Computed values

a-InGaZnO (In:Ga:Zn = 3:2:1), O atom (bonded to 2 In and 1 Ga at 1.82 to 2.18 Å), defect-free, quenched sample 8 by r2SCAN with semicore states (remark: such values missed their lab check; a learned potential made the glass) => ¹⁷O quadrupolar coupling constant C_Q 5.23 MHz
copper (Cu) in Fm-3m, germanium atoms randomly occupying copper lattice sites, 12.0 per 100 lattice sites, atoms at rest, averaged over directions by r2SCAN + Kubo-Greenwood on PBEsol geometries => residual resistivity ρ_0 28.5 μΩ cm, residual electrical resistivity normalized by defect concentration 2.4 μΩ cm per % of sites
bare (-111) surface of monoclinic ZrO2, surface Zr atom (bonded to 6 O, and to Cl of the adsorbate; 1.4 Å below the adsorbate-free surface's top heavy atom) beside intact adsorbed Cl2, coverage 0.75 per nm² by r2SCAN on r2SCAN+rVV10 geometries (remark: at best metastable, as a reacted form is lower) => Zr Bader charge (ground state) 2.62 e, net Bader charge of the core-ionized zirconium atom, core-hole charge included 2.66 e
SiO2(101) (α-cristobalite, 4.9 single silanols/nm²), band of the torsion of OH bonded to Mo (the lower in wavenumber of 2 such; one mode per cell) at the reacting site after the step O-MoCl3(OH)* + H2O → O-MoCl2(OH)2* + HCl (earlier: MoCl5 binds at O-H and loses Cl as HCl, then H2O replaces the grafted group's Cl with OH, releasing HCl), 1.6 nm² cell by r2SCAN+rVV10 (remark: such values missed their lab check in r2SCAN+rVV10; the product may have lower forms) => harmonic normal-mode frequency 495 1/cm, harmonic frequency of the deuterated isotopologue (D replacing H) 377 1/cm
Si on C's site near the interface of SiO2 on 4H-SiC(1-100), 0.7 Å into the 4H-SiC from interface 1, at a site bonded to 4 Si, Fermi level at the VBM of 4H-SiC, against Si and graphite by r2SCAN (remark: one site in one model; includes a wider rearrangement of the stack; a charge may be bound only by the small cell; not checked against measurements) => E^f (q = 0) 3.60 eV
Si–O scission in Si(OH)F2-OH by H2F3⁻(aq), 3 further explicit waters, etchant at 1 mol/L, associative path by LC-ωPBE-D3(BJ)/SMD//B3LYP-D4 (remark: this method missed its lab check) => ΔG of the product complex vs. separated reactants (25 °C) -46.4 kJ mol⁻¹
gas-phase oxidative addition Ir(Me-amd)(CO) + H2 → IrH2(Me-amd)(CO), Me-amd: N,N'-dimethylacetamidinate by transition-state theory with Eckart tunneling on PBE0-D3(BJ)//ωB97X-D3(BJ) (remark: the same calculation in ωB97M-V missed its lab check on rates; in ωB97M-V at 300 °C it's limited by collisions, so only an upper bound; a lower saddle may exist; overstated, as the saddle lies below the reactants; may be far slower at low pressure) => log₁₀ of the rate coefficient in cm³ molecule⁻¹ s⁻¹ at 100 °C in the high-pressure limit -8.8, log₁₀ of the rate coefficient in cm³ molecule⁻¹ s⁻¹ at 200 °C in the high-pressure limit -8.8, log₁₀ of the rate coefficient in cm³ molecule⁻¹ s⁻¹ at 300 °C in the high-pressure limit -8.7, log₁₀ of the rate coefficient in cm³ molecule⁻¹ s⁻¹ at 400 °C in the high-pressure limit -8.7
2×1-reconstructed (100) face of silicon with one hydrogen atom chemisorbed on every dimer atom, band of the O-C stretch of CH3 bonded to O (mixed with the Si-O stretch of O bonded to C and Si; 2 modes per cell) at the reacting site after the step Si-H* + SiPh(OMe)3 → Si-SiPh(OMe)2* + MeOH, 1.2 nm² cell by PBEsol (remark: not checked against measurements; the product may have lower forms; rough, from few k-points) => absolute IR intensity A per cell (E ∥ surface, both directions summed) 590 km/mol
dissociation of adsorbed N2H4 into adsorbed NH2NH and H on CH2CHCH2-precovered Mo(321) (2.7 CH2CHCH2 per nm²), 1.11 nm² cell by harmonic transition-state theory on rev-vdW-DF2 (remark: this method missed its lab check on clean surfaces' barriers; the layer rearranges into a higher form than its reference, and a lower one may exist) => log10(k_1/s⁻¹), forward step, T = 200 °C 9.9, log10(k_1/s⁻¹), forward step, T = 300 °C 10.4, log10(k_1/s⁻¹), forward step, T = 400 °C 10.7
polar orthorhombic hafnium(IV) oxide in Pca2_1, (Y_Hf–Mg_Hf) defect complex, in its lowest form at each charge by r2SCAN (remark: the pair may not be bound; not checked against measurements) => minimum principal component of the elastic dipole tensor, charge state -3, Fermi level at the valence band maximum (positive for expansion) 8.6 eV, median eigenvalue of P_ij for q = -3 and E_F = E_v (positive = lattice expansion) 17.5 eV, largest elastic dipole eigenvalue at charge -3, Fermi energy at the valence-band maximum (positive if the lattice expands) 19.6 eV
substrate-free Hf0.5Zr0.5O2 film with a thickness of 8 cation layers, cut parallel to the (101) plane of the polar Pca21 crystal, polar axis c, Hf and Zr in alternate planes, with 1 HF taken up on each face per 37 Å² cell by HSE06 on r2SCAN+rVV10 geometries (remark: not checked against measurements; includes the effect of the field from its faces' net charge; the bare film is only metastable; it may have no barrier to the lower form; only metastable) => E_ads per HF on the clean slab (negative if exothermic) -2.803 eV
H3PO4-mediated Ge–O bond cleavage in Ge(GeH3)(OH)2–OGeH3 in water, a cluster model of germanium's native oxide, 3 further explicit waters, etchant at 1 mol/L, associative path by ωB97M-V/SMD//B3LYP-D4 (remark: this method missed its lab check) => maximum Gibbs energy rise from the reactants or any minimum to a later transition state at 25 °C 47.7 kJ mol⁻¹, log10 of the Eyring rate constant per bond (s⁻¹) at 25 °C and 1 M etchant 4.4, decimal logarithm of the second-order Eyring rate coefficient per bond in dm³ mol⁻¹ s⁻¹ at 25 °C and infinite dilution 4.4